PBEsol on r2SCAN+rVV10 geometries gives B in place of Zn at the 180° domain wall on (21-30) in wurtzite ZnO (an IDB* with a kink every 2½ cells, whose step moves those kinks, charge +1, one defect per 89 Å² of wall) (remark: not checked against measurements; uncorrected for its images' field, which can attract the wall) a barrier for the wall to step through the defect (easier direction) of 0.524 eV, a barrier for the wall to step through the defect (harder direction) of 0.534 eV, a highest overall climb for the wall to pass the defect (easier direction) of 0.677 eV and a highest overall climb for the wall to pass the defect (harder direction) of 0.678 eV.
LDA on r2SCAN+rVV10 geometries gives Fe_Ga substitutional defect at the 180° DW on (21-30) in wz-GaN (IDB* structure, kink-kink separation 2.5 cells, kink-mediated wall motion using the existing kinks, defect charge state q = 0, areal density 1/(87 Å²) on the wall) (remark: not checked against measurements) a barrier for the wall to step through the defect (easier direction) of 0.998 eV, a barrier for the wall to step through the defect (harder direction) of 1.000 eV, a highest overall climb for the wall to pass the defect (easier direction) of 1.245 eV, a highest overall climb for the wall to pass the defect (harder direction) of 1.245 eV and a barrier for the same area of wall without the defect of 1.146 eV.
PBEsol on r2SCAN+rVV10 geometries gives Pb on the Ba site at the 180° ferroelectric domain wall on the (100) plane in tetragonal BaTiO3 (biaxially clamped to SrTiO3 along a and b, defect charge state 0, located at (0, 0, 0) of the paraelectric parent cell, periodic wall area 65 Å² per defect, wall moved without bending) (remark: not checked against measurements; the defect partly reverses its neighbours) a barrier for the wall to step through the defect (easier direction) of 0.281 eV, a barrier for the wall to step through the defect (harder direction) of 0.398 eV, a highest overall climb for the wall to pass the defect (easier direction) of 0.398 eV and a highest overall climb for the wall to pass the defect (harder direction) of 0.399 eV.